Simulation summary

In2AlAs3 (I-4m2), neutral Al interstitial, 30-atom cell by r2SCAN meta-GGA → largest shift of a host atom 0.228 Å
MoSeTe (P-6m2), neutral hydrogen in an interstitial position (H_i), 24-atom cell by rev-vdW-DF2 → largest shift of a host atom 0.033 Å
Sc2InAlO6 (R3), neutral H interstitial, 40-atom cell by r2SCAN meta-GGA → largest shift of a host atom 0.292 Å
ZnCdGaAl3O8 (R3m), neutral F interstitial, 28-atom cell by r2SCAN meta-GGA → largest shift of a host atom 1.070 Å